First-principles data

When MgSb4Te7 (P-3m1) is calculated with r²SCAN+rVV10, the mean on site force constant (Mg) is 46 N/m, the mean on site force constant (Sb) is 71 N/m and the mean on site force constant (Te) is 67 N/m.